Calculated properties

At the DFT-LDA level, a sheet of Hf2ZrSe3Te3 (Cm) (2 layers) shows a workfunction of 5.2 eV. According to GGA-PBEsol, a (100)-oriented film of titanium monosilicide (ca. 11 Å thick, outermost titanium exchanged for tantalum) (remark: doubtful) has a DOS near EF (about ±0.2 eV) of 0.630 states/eV per atom.